First-principles data

Task: estimate the HSE06 result for half-Heusler HfPtPb.
Answer: unit-cell parameter a 6.406 Å, D_calc 14.68 g cm⁻³ and average nearest-neighbor distance ⟨d_NN⟩ 2.774 Å